DFT results

Formula & Space group & Case & Functional & Remark & Result \\
\hline
KBrF2 & P6_3/mmc & fixed RbBrF2 cell & PBEsol & without LO-TO splitting & ω_max(Γ) 495 1/cm \\
Cd5ZnTe3SSe2 & Cm & - & PET-OMat-S (machine-learned potential) & - & formation energy per atom -0.53 eV atom⁻¹ \\